Simulation summary

tetragonal TaPt in P4/mmm; DFT-LDA; Debye temperature from elastic constants: 346.9 K
orthorhombic Co2Sn3Pb in Fmm2; PET-OMat-S (machine-learned potential); Debye temperature from elastic constants: 264.3 K
GaIn3As2PSb in Cm; DFT-LDA; Debye temperature from elastic constants: 257.3 K
rhombohedral BaAuZn2 in R3m; DFT (PBEsol); Debye temperature from elastic constants: 168.9 K
tetragonal Pt2PdSn in P4/mmm; MACE-MPA-0 (machine-learned potential); Debye temperature from elastic constants: 246.8 K
InGaBSb3 in Cc; PET-MAD-S 1.6 (machine-learned potential); Debye temperature from elastic constants: 276.9 K
monoclinic NaC2N2Br in C2/m; DFT (PBEsol); Debye temperature from elastic constants: 228.2 K
OsB in P-6m2; DFT (r2SCAN); Debye temperature from elastic constants: 574.3 K